Computed values

* pristine iridium (111) substrate, surface Ir atom (bonded to 9 Ir, and to Mo of the adsorbate; 0.1 Å above the adsorbate-free surface's top heavy atom) beside the adsorbed product of the step MoO2Cl2 → MoO2Cl* + Cl*, at a coverage of 0.98/nm²: r2SCAN on r2SCAN+rVV10 geometries (remark: the product may have lower forms) Ir Bader charge (ground state) -0.28 e, final-state Bader charge of Ir, including the core-hole charge -0.42 e